Calculated properties

* amorphous TiO2 with 4.1 OH/nm², reaction O-[C5H13O2Si]* + Hf(NMe2)4 → O-Hf(NMe2)3* + [C5H13O2Si]NMe2* (Hf(NMe2)4 = tetrakis(dimethylamido)hafnium) at a full inhibitor layer of trimethoxy(propyl)silane (bound by Si(nPr)(OMe)3 + H* → SiC5H13O2* + CH4O; 2.0 per nm²), less one molecule per cell,, 1.46 nm² of surface per supercell: HSE06-D3(BJ)//r²SCAN+rVV10 (remark: not checked against measurements; an unconfirmed saddle; one patch of a glass that a learned potential made) TS energy relative to separated reactants 0.44 eV, activation barrier from the adsorbed state 1.53 eV
* the gas-phase ligand exchange MoOCl3 + AlH3 → MoH(O)Cl2 + AlH2Cl: PBE0-D3(BJ)//ωB97X-D3(BJ) (remark: not checked against measurements) H(products) − H(reactants) at 298 K -72.9 kJ mol⁻¹
* gaseous ScFCl2, name: dichlorofluoroscandium: binary-encounter-Bethe (BEB) theory on Hartree-Fock orbitals with an ωB97M-V threshold (remark: not checked against measurements; Hartree-Fock's electronic state may differ from DFT's) maximum total electron ionization cross section σ_max 9.91 Å², electron energy at the peak of the ionisation cross section 78 eV
* clean Ag(111) single-crystal surface, ordered monolayer of the thiol C11H24S (R-SH → RS* + ½ H2, R = undecyl), packing density 4.63 molecules/nm², 1 per supercell: rev-vdW-DF2 (remark: this kind of calculation missed its lab check; without the metal adatoms that real thiolates bind; such changes were mostly too negative) work function shift relative to the uncoated surface -0.62 eV